r2SCAN+SOC run on CGaTi2(11-20) (No. 166), 4.6 Å thick finished: work function φ = 3.68 eV
optB88-vdW run on theta-NTa(11-20), 5.9 Å thick finished: work function φ = 4.69 eV [experimental value: NTa (phase not stated): work function 4.3 eV (film, approximate, gate metal)]
hybrid DFT (HSE06) run on Ni2Rh7(0001) (No. 162), 12.8 Å thick finished: work function φ = 4.89 eV
vdW-DF3-opt2 run on Hf2AlC MAX phase (P63/mmc), (11-20) surface, 8.1 Å film finished: work function φ = 3.56 eV